DFT results

Task: estimate the r2SCAN result for Zr2CoNiSi2 (space group C2/m) (+0.75% uniaxial strain along [100]).
Answer: lattice parameter a 9.701 Å, cell parameter along the b axis 3.590 Å, lattice constant c 5.088 Å, ρ 6.678 g/cc, mean NN distance 2.465 Å and shortest Co–neighbor distance in the first coordination shell 2.320 Å

Q: What does r2SCAN+SOC give for Ir7Cu (space group Fm-3m, No. 225) ((001)-plane biaxial strain: -3%) (remark: doubtful: the average over energy may be far from the value at the Fermi level itself, and can even change the other way)?
A: The DOS within ~0.2 eV of EF is 1.058 states/eV per atom.

Q: What does SevenNet-l3i5 (machine-learned potential) give for AlGa3AsSb3 (space group R3m, No. 160)?
A: The GH is 19.22 GPa, the VRH Young's modulus is 49.38 GPa, the C11 is 64.08 GPa, the C12 is 24.49 GPa, the C13 is 23.35 GPa and the C33 is 73.89 GPa.

Q: What does PBEsol+SOC give for Na2BaMnP2O8 (space group P-3m1)?
A: The magnetization M is 0.4 Bohr magnetons per atom.

Task: estimate the EAM (force field) result for Ti3TaCo4Al4 (space group Pmm2) (remark: doubtful: it relaxed to a cell whose proportions differ from the given one's by over 8%).
Answer: GH 40.38 GPa, VRH Young's modulus 110.2 GPa, Poisson's ratio from the Hill-averaged bulk and shear moduli 0.364, longitudinal acoustic velocity (polycrystalline average) 5.533 km/s, shear sound speed (polycrystalline) 2.555 km/s and elastic-constant Debye temperature TD 347.9 K

Q: What does PBEsol give for hcp Ta?
A: The DOS within ~0.2 eV of EF is 1.236 states/eV per atom and the average band velocity magnitude at EF is 5.178 10⁵ m/s.

Q: What does HSE06 give for Co6USc3Ge2 (space group P3m1, No. 156) ((0001)-plane biaxial strain: +2%)?
A: The DOS within ~0.4 eV of EF is 0.505 states/eV per atom, the E(ε) − E(0) is 7.196 meV atom⁻¹ and the average in-plane stress (σxx + σyy)/2 (tensile > 0) is 4.061 GPa.

Task: estimate the OFR2 result for MnCsC3N3 (space group Fm-3m, No. 225) (-2.25% strain applied along the [111] axis).
Answer: DOS within ~0.4 eV of EF 0.224 states/eV per atom, spin polarisation near the Fermi level -97.74 % and largest atomic spin magnetic moment 1.470 μ_B

Q: What does HSE06 give for CuAg9 (space group P4/m, No. 83) (remark: doubtful: it includes the strain energy of another functional's geometry)?
A: The formation energy per atom is 0.0 eV/atom.

Q: What does HSE06 give for PtIrMnMg (space group F-43m, No. 216) (remark: not the ground state)?
A: The DOS within ~0.2 eV of EF is 0.293 states/eV per atom, the spin polarisation near the Fermi level is 7.33 %, the GH is 75.24 GPa, the VRH Young's modulus is 195.5 GPa, the C11 is 220.2 GPa and the C12 is 133.6 GPa.

Q: What does r2SCAN give for TaZrCrC3 (space group Imm2, No. 44)?
A: The atomic volume is 11 Å³/atom.

Q: What does HSE06 give for AlSc5ZrAs2 (space group Amm2, No. 38)?
A: The formation energy per atom is -0.8 eV/atom.